First-principles data

r2SCAN run on PtRh3Y2 (No. 166) finished: EFG Vzz (Y) = -0.12 ×10²¹ V/m², asymmetry parameter of the electric field gradient at Y = 0.00, EFG Vzz (Rh) = -6.88 ×10²¹ V/m², asymmetry parameter of the electric field gradient at Rh = 0.14
HSE06 run on MnMgAg2Cl6 (No. 146) finished: max. abs. magnetic moment per Mn atom (within atomic spheres) = 4.51 μB
r2SCAN run on RhHf2Sc (No. 71) finished: number of 3d electrons per scandium atom in filled states = 1.7, occupied Sc 3d band center relative to the Fermi level = -1.89 eV, number of 5d electrons per hafnium atom in filled states = 3.1, occupied Hf 5d band center relative to the Fermi level = -2.04 eV, number of 4d electrons per rhodium atom in filled states = 8.3, occupied Rh 4d band center relative to the Fermi level = -3.25 eV
r2SCAN run on Zn3Rh2NiZr3 (No. 189) finished: enthalpy of formation = -0.61 eV per atom
HSE06 run on K2AgNpO6 (I4/mmm) (remark: Its Ag is formally divalent, but has no moment here. Opposed spins weren't tried, and may lie lower and have a far wider gap, so this state and its values may be false) finished: calculated Eg^dir = 2.04 eV, calculated band gap including spin-orbit coupling = 1.96 eV, calculated direct gap Eg,dir with spin-orbit coupling included = 2.06 eV
r2SCAN+rVV10 run on Sn2ZrF8 (No. 12) finished: volume per atom = 13.5 Å^3/atom
HSE06 run on Sc4SeS5 (No. 12) finished: calculated Eg = 0.99 eV
r2SCAN run on InNbTe2O8 (No. 29) finished: bulk modulus = 75.0 GPa
r2SCAN run on Ga2Au3Pd2 (No. 12) finished: bulk modulus = 128 GPa
r2SCAN run on AlGa2Zr (No. 119) finished: bulk modulus = 111 GPa
r2SCAN run on CaYNi8C2 (P6/mmm) finished: volume-normalized absorption cross section of a small nanosphere in water (400–700 nm) = 16 μm²/μm³, volume-normalized absorption cross section of a small nanosphere in water (700–1350 nm) = 5.5 μm²/μm³
r2SCAN run on Zn8Ni4Ca (No. 139) finished: width of the hyperbolic region = 0.00 eV, avg. Im ε_inter for λ from 800 to 2500 nm = 24
HSE06 run on CrLiNa2Cl6 (No. 146) finished: calculated Eg^dir = 4.06 eV
r2SCAN run on Zr6CN3 (No. 146) finished: enthalpy of formation = -1.36 eV per atom
r2SCAN run on AgCuBa2 (No. 26) finished: ε2^inter(3 eV) = 6.4, ε2^inter(5 eV) = 2.4
r2SCAN run on Cu2Ti3Zr (No. 99) (remark: metallic, and in good metals electrons carry most of the heat) finished: B/G = 2.29, longitudinal sound velocity vL = 5.72 km s⁻¹, shear-wave speed cs = 3.01 km s⁻¹, average acoustic velocity = 3.36 km s⁻¹, θ_Debye = 396 K, minimum lattice thermal conductivity κ_min = 1.0 W m-1 K-1
r2SCAN+rVV10 run on C18H15ClN2 (No. 2) finished: number of 3p electrons per chlorine atom in filled states = 5.1, centroid of the occupied Cl 3p PDOS (E_VBM = 0) = -3.33 eV
r2SCAN+rVV10 run on C16H17IN2O3 (No. 2) finished: enthalpy of formation = -0.21 eV per atom
HSE06 run on Cr2BiCsO8 (No. 147) finished: calculated Eg = 3.23 eV
r2SCAN+U+rVV10 run on Fe2SbCl8 (C2/m) finished: net spin moment = 0.00 μB per atom
r2SCAN+U run on PuMgO4 (No. 14) finished: net magnetization = 0.30 T
r2SCAN+rVV10 run on NaTmMgCl6 (P-31c) finished: in-plane (ab) hole effective mass = 15 m_0, effective hole mass along the crystallographic c axis = 1.2 m_0
r2SCAN run on Pa2TeO8 (No. 12) finished: bulk modulus = 161 GPa
r2SCAN run on TmCoSi2 (Cmcm) finished: number of 5d electrons per thulium atom in filled states = 2.3, occupied Tm 5d band center relative to the Fermi level = -3.08 eV, number of 3d electrons per cobalt atom in filled states = 8.1, occupied Co 3d band center relative to the Fermi level = -1.82 eV, number of 3p electrons per silicon atom in filled states = 2.9, occupied Si 3p band center relative to the Fermi level = -3.79 eV